{"formula": "hexagonal WVSe₂Te₂", "sg": "P6̄m2", "xc": "DFT-LDA", "net magnetic moment μ [μB per atom]": 0.11}
{"formula": "RuNiI6", "case": "sheet", "xc": "GGA-PBE", "net magnetic moment μ [μB per atom]": 0.00}
{"formula": "Mn2SiTeO7", "sg": "Cm", "case": "-2.4% biaxial strain in the (001) plane, other dimensions held", "xc": "GGA-PBEsol", "net magnetic moment μ [μB per atom]": 0.73}
{"formula": "Fe2Co2N", "sg": "P4/mmm", "xc": "DFT-LDA", "net magnetic moment μ [μB per atom]": 1.45}
{"formula": "orthorhombic Mn₃PtPdNi", "sg": "Pmm2", "xc": "revPBE", "remark": "not the ground state", "net magnetic moment μ [μB per atom]": 2.23}
{"formula": "tetragonal CaMnBi₂", "sg": "P4/nmm", "case": "+1.5% [110]/[001] shear strain", "xc": "GGA-PBEsol", "remark": "not the ground state", "net magnetic moment μ [μB per atom]": 0.94}
{"formula": "rhombohedral La₂TiFeO₆", "sg": "R3̄", "case": "+2% (0001) biaxial strain", "xc": "HSE03", "net magnetic moment μ [μB per atom]": 0.40}
{"formula": "TiF₃", "case": "nanosheet", "xc": "HSE", "net magnetic moment μ [μB per atom]": 0.25}
{"formula": "tetragonal MnNi", "sg": "P4/mmm", "case": "with the lattice vectors of MnPd", "xc": "GGA-PBE", "net magnetic moment μ [μB per atom]": 0.00}
{"formula": "SnReS4", "sg": "P3m1", "case": "at 1 GPa", "xc": "vdW-DF2", "net magnetic moment μ [μB per atom]": 0.14}
{"formula": "Co6TiSiGe5", "sg": "P6mm", "case": "+1.5% uniaxial strain along [0001]", "xc": "GGA-PBEsol", "net magnetic moment μ [μB per atom]": 0.03}
{"formula": "hexagonal PdRuSi", "sg": "P6̄2m", "case": "+2% (0001) biaxial strain", "xc": "GGA-PBEsol", "net magnetic moment μ [μB per atom]": 0.10}
{"formula": "γ-Ni", "xc": "WC", "net magnetic moment μ [μB per atom]": 0.61, "experiment": "saturation moment per atom = 0.6 μB (bulk value)"}
{"formula": "trigonal GeReS₂Se₂", "sg": "P3m1", "case": "with the lattice vectors of SnReS₂Se₂", "xc": "rev-vdW-DF2", "net magnetic moment μ [μB per atom]": 0.13}
{"formula": "trigonal MnWSb₂", "sg": "P3̄m1", "case": "at a pressure of 6 GPa", "xc": "GGA-PBE", "net magnetic moment μ [μB per atom]": 0.57}
{"formula": "T′-Nd₂CuO₄", "xc": "LDA+U", "remark": "doubtful: the cells may be in different spin or electronic states, so their differences needn't come from the stated change", "net magnetic moment μ [μB per atom]": 0.83}
{"formula": "rhombohedral Mn₂Fe₄CdSn", "sg": "R3̄m", "xc": "GGA-PBE", "net magnetic moment μ [μB per atom]": 1.78}
{"formula": "tetragonal Cr₂Sn₂O₇", "sg": "I4₁/amd", "xc": "r²SCAN", "net magnetic moment μ [μB per atom]": 0.00}
{"formula": "orthorhombic Cr₂OSI₂", "sg": "Pmm2", "case": "at a pressure of 1 GPa", "xc": "rev-vdW-DF2", "net magnetic moment μ [μB per atom]": 1.00}
{"formula": "orthorhombic Li₂CoVF₇", "sg": "Imma", "xc": "r²SCAN", "net magnetic moment μ [μB per atom]": 0.09}
{"formula": "hexagonal ZrFe₆Ge₆", "sg": "P6/mmm", "xc": "optB88-vdW", "net magnetic moment μ [μB per atom]": 0.82}
{"formula": "ZnNi3O4", "sg": "R-3m", "case": "+2% biaxial strain in the (0001) plane", "xc": "mBJ", "net magnetic moment μ [μB per atom]": 0.00}
{"formula": "LiMnAs", "sg": "P4/nmm", "case": "+2% uniaxial strain along [110]", "xc": "GGA-PBEsol", "net magnetic moment μ [μB per atom]": 0.52}
{"formula": "tetragonal Co₂NiCu₂Al₅", "sg": "P4mm", "case": "-1.5% (001) biaxial strain", "xc": "GGA-PBEsol", "net magnetic moment μ [μB per atom]": 0.01}
{"formula": "trigonal Cs₂HfVBr₆", "sg": "P3̄m1", "xc": "WC", "net magnetic moment μ [μB per atom]": 0.10}
{"formula": "hexagonal ReFeAs", "sg": "P6̄2m", "xc": "GGA-PBE", "net magnetic moment μ [μB per atom]": 0.10}
{"formula": "MnCo3PbGa3", "sg": "R3", "xc": "GGA-PBEsol", "net magnetic moment μ [μB per atom]": 0.63}
{"formula": "monoclinic MnFe₂CoNi₂", "sg": "P2/m", "xc": "GGA-PBE", "remark": "doubtful", "net magnetic moment μ [μB per atom]": 1.96}
{"formula": "trigonal VSSe", "sg": "P3m1", "xc": "DFT-LDA", "net magnetic moment μ [μB per atom]": 0.03}
{"formula": "trigonal Cd₃MnAs₂I₂", "sg": "P3m1", "case": "+2% axial strain in the [11̄00] direction", "xc": "HSE", "net magnetic moment μ [μB per atom]": 0.62}
{"formula": "orthorhombic MnCoPd₃Pt₃", "sg": "Pmm2", "case": "with the lattice vectors of MnCoPd₃Fe₃", "xc": "PW91", "net magnetic moment μ [μB per atom]": 0.92}
{"formula": "cubic Fe₃ScC", "sg": "Pm3̄m", "case": "with the lattice vectors of Fe₃AlC", "xc": "DFT-LDA", "net magnetic moment μ [μB per atom]": 0.00}